Computed values

With PET-OMat-S (machine-learned potential), we obtain for Ge1 S4 Sn1 (space group P-42c, No. 112) (remark: doubtful) a lattice thermal conductivity at 300 K, averaged over x, y and z of 2.381 W/m-K, a κ_lat ⊥ c at 300 K of 2.170 W/m-K, a κ_L,c(300 K) of 2.804 W/m-K and an orientation-averaged phonon thermal conductivity at 300 K for isotopically pure material of 2.414 W/m-K.
Calculations on N2 Ti1 Zr1 (space group R-3m, No. 166) with r2SCAN+SOC yield a calculated bandgap of 0.00 eV.